La2YSbP (Pmc21)
functional: HSE06
theoretical bandgap: 0.00 eV

Ga8Al3 (C2/m)
functional: PBEsol
average DOS within approximately ±0.4 eV of the Fermi level: 0.406 states/eV per atom

YWN3 (010) surface (C2/m), 5.3 Å slab
functional: r2SCAN
ionization energy: 5.13 eV

NiCuAl2 (Fm-3m)
functional: HISS
average DOS within approximately ±0.2 eV of the Fermi level: 0.165 states/eV per atom
mean carrier speed at the Fermi energy: 14.17 10⁵ m/s